Calculated properties

| compound | symmetry | theory | result |
|---|---|---|---|
| Zn₃Pd₈As₂ | Cmmm, #65 | r2SCAN | Pd 4d PDOS at EF (states/eV/Pd atom) 0.17; Zn 3d PDOS at EF (states/eV/Zn atom) 0.006; As 4s PDOS at EF (states/eV/As atom) 0.037; As 4p PDOS at EF (states/eV/As atom) 0.40 |
| NbNi2Zn | P4/mmm | r2SCAN | Nb 4d PDOS at EF (states/eV/Nb atom) 0.79; Ni 3d PDOS at EF (states/eV/Ni atom) 0.56; Zn 3d PDOS at EF (states/eV/Zn atom) 0.009 |
| Zn₅Au₄Ag₂ | P2/m, #10 | r2SCAN | Ag 4d PDOS at EF (states/eV/Ag atom) 0.035; Au 5d PDOS at EF (states/eV/Au atom) 0.063; Zn 3d PDOS at EF (states/eV/Zn atom) 0.004 |
| Li4AgGaAl2 | P-4m2 | r2SCAN | Ag 4d PDOS at EF (states/eV/Ag atom) 0.042; Ga 4s PDOS at EF (states/eV/Ga atom) 0.033; Ga 4p PDOS at EF (states/eV/Ga atom) 0.22; Al 3p PDOS at EF (states/eV/Al atom) 0.49 |
| Al₈NiY₂ | P4/mmm, #123 | r2SCAN | Y 4d PDOS at EF (states/eV/Y atom) 0.42; Ni 3d PDOS at EF (states/eV/Ni atom) 0.23; Al 3p PDOS at EF (states/eV/Al atom) 0.18 |
| In₃ZnAg₄Ba₂ | P4̄m2, #115 | r2SCAN | Ba 5d PDOS at EF (states/eV/Ba atom) 0.96; Ag 4d PDOS at EF (states/eV/Ag atom) 0.071; Zn 3d PDOS at EF (states/eV/Zn atom) 0.006; In 5s PDOS at EF (states/eV/In atom) 0.061; In 5p PDOS at EF (states/eV/In atom) 1.18 |
| AlPt₂Sr₂ | Immm, #71 | r2SCAN | Sr 4d PDOS at EF (states/eV/Sr atom) 0.30; Pt 5d PDOS at EF (states/eV/Pt atom) 0.16; Al 3p PDOS at EF (states/eV/Al atom) 0.59 |
| Ru₃HfSc₂ | P3̄m1, #164 | r2SCAN | Sc 3d PDOS at EF (states/eV/Sc atom) 0.43; Hf 5d PDOS at EF (states/eV/Hf atom) 0.43; Ru 4d PDOS at EF (states/eV/Ru atom) 0.40 |